Computed values

compound, system, method, remark, result
bare C54-TiSi2(001), "surface Si atom (bonded to 4 Ti and 3 Si, and to Ge of the adsorbate; 0.1 Å below the adsorbate-free surface's top heavy atom; one of 2 alike) beside intact adsorbed GeH4, coverage 0.64 per nm²", r2SCAN ΔSCF on r2SCAN+rVV10 geometries, "its lab check passed, but had no case like this; the thin slab distorts; the surface is metastable, as it has a lower form; partly dissociated, with a bond stretched by over 18%; at best metastable, as a reacted form is lower", binding energy Eb of the silicon 2p3/2 level with respect to the Fermi energy after calibration to one experimental line 99.09 eV; Si 2p3/2 chemical shift referenced to the substrate's own Si 2p3/2 line 0.11 eV; initial-state component of the Si 2p3/2 binding energy shift with respect to the substrate line 0.33 eV; core-hole screening contribution to the Si 2p3/2 BE shift relative to the substrate signal -0.22 eV
clean (-111) face of HfO2 in the monoclinic phase, "Si atom (in F3Si; bonded to 3 F, and to O of the surface) of reacted SiF4 (split into F3Si (on Hf and O) and F (on Hf)), adsorption density 0.76 nm⁻²", PBEsol ΔSCF on r2SCAN+rVV10 geometries, "its lab check passed, but had no case like this; other products may be lower", "EB(Si 2p3/2) (adsorbate-free surface E_vac = 0, calibrated to one experimental line) 109.39 eV"
amorphous SiO2 surface with Si-CH3 species at an areal density of 4.1 nm⁻², "surface Si atom (bonded to 2 O and C, and to F of the adsorbate; 1.9 Å below the adsorbate-free surface's top heavy atom) beside reacted F2 (split into F (on Si) and CH3F (with CH3 from the slab, with no bond to the surface)), adsorption density 0.69 nm⁻²", PBEsol ΔSCF on r2SCAN+rVV10 geometries, "its lab check passed, but had no case like this; one small patch, and a learned potential made the glass; other products may be lower", "EB(Si 2p3/2) (adsorbate-free surface E_vac = 0, calibrated to one experimental line) 107.52 eV; Si 2p3/2 chemical shift referenced to the substrate's own Si 2p3/2 line -0.31 eV"
bare (100)-oriented silicon surface with asymmetric dimers in a primitive (2×2) pattern, "Si atom (in C3H9OSi; bonded to O and 3 C) of reacted SiMe3(OMe) (split into C3H9OSi (on Si) and CH3 (on Si)), adsorption density 0.85 nm⁻²", PBEsol ΔSCF on r2SCAN+rVV10 geometries, "its lab check passed, but had no case like this; other products may be lower", "EB(Si 2p3/2) (adsorbate-free surface E_vac = 0, calibrated to one experimental line) 105.86 eV; Si 2p3/2 chemical shift referenced to the substrate's own Si 2p3/2 line 1.52 eV"
"Ru(0001)-p(2×2)-O (θ = 1/4, hcp sites)", "Si atom (bonded to 3 H and N, and to Ru of the surface) of intact adsorbed SiH3(NiPr2), adsorption density 0.99 nm⁻²", r2SCAN ΔSCF on r2SCAN+rVV10 geometries, "its lab check passed, but had no case like this; at best metastable, as a reacted form is lower", binding energy Eb of the silicon 2p3/2 level with respect to the Fermi energy after calibration to one experimental line 100.53 eV
hydrogen-passivated Si0.5Ge0.5(100)-2×1 surface (one H on each dimer atom), "surface Si atom (bonded to H and Ge, and to 2 O of the adsorbate; 0.9 Å above the adsorbate-free surface's top heavy atom) beside reacted RuO4 (split into O3Ru (on Ge and Si) and O (on Si)), adsorption density 0.82 nm⁻²", r2SCAN ΔSCF on r2SCAN+rVV10 geometries, "its lab check passed, but had no case like this; one random arrangement of the alloy; other products may be lower", "EB(Si 2p3/2) (adsorbate-free surface E_vac = 0, calibrated to one experimental line) 105.57 eV; Si 2p3/2 chemical shift referenced to the substrate's own Si 2p3/2 line 1.61 eV; initial-state component of the Si 2p3/2 binding energy shift with respect to the substrate line 0.48 eV; core-hole screening contribution to the Si 2p3/2 BE shift relative to the substrate signal 1.13 eV"
a-Si3N4 surface at coverages of 4.3 nm⁻² for NH2 and 4.3 nm⁻² for NH, "surface Si atom (bonded to 5 N, and to F of the adsorbate; 3.0 Å below the adsorbate-free surface's top heavy atom) beside reacted NF3 (split into N2 (with N from the slab, with no bond to the surface), 2 × F (on Si) and HF (with H from the slab, with no bond to the surface)), adsorption density 0.86 nm⁻²", HSE06 ΔSCF on r2SCAN+rVV10 geometries, "its lab check passed, but had no case like this; one small patch, and a learned potential made the glass; the surface is metastable, as it has a lower form; other products may be lower", "EB(Si 2p3/2) (adsorbate-free surface E_vac = 0, calibrated to one experimental line) 105.75 eV; Si 2p3/2 chemical shift referenced to the substrate's own Si 2p3/2 line 0.48 eV"
"bare NiSi(010), in the setting Pnma, whose b is the shortest axis", "surface Si atom (bonded to 4 Ni and Si, and to Si of the adsorbate; 0.1 Å above the adsorbate-free surface's top heavy atom) beside intact adsorbed SiH2Cl2, coverage 0.89 per nm²", PBEsol ΔSCF on r2SCAN+rVV10 geometries, "its lab check passed, but had no case like this; the thin slab distorts; the surface is metastable, as it has a lower form; at best metastable, as a reacted form is lower", binding energy Eb of the silicon 2p3/2 level with respect to the Fermi energy after calibration to one experimental line 99.40 eV; Si 2p3/2 chemical shift referenced to the substrate's own Si 2p3/2 line -0.37 eV